Calculated properties

## C-doped Σ3 (111)[1$\bar{1}$0] coherent twin grain boundary of fcc Rh, at interstitial sites, 3.2 atoms nm⁻² of solute
PBEsol + Landauer transport results
remark: the same calculation in r2SCAN missed its lab check on pure metals' clean boundaries; the solute hardly binds there; the solute's site lies off the boundary plane; may not be converged
RA_doped − RA_clean: 0.0845 fΩ m²
ASR (area-specific resistance): 0.162 fΩ m²
1 − T̄ (T̄ = mean electron transmission probability): 26.3 %
Landauer conductance per unit cross-sectional area: 1.620 ×10¹⁵ S/m²

## periodic bulk crystal of MgF$_2$ (P42/mnm), etch reaction MgF2(s) + 2 Hacnac(g) → Mg(acnac)2(g) + 2 HF(g) (acnac = 4-iminopent-2-en-2-olate)
HSE06-D3(BJ)//r2SCAN+rVV10 results
remark: only r2SCAN+rVV10 has a lab check's verdict
ΔE$_{overall}$ per atom removed: 3.22 eV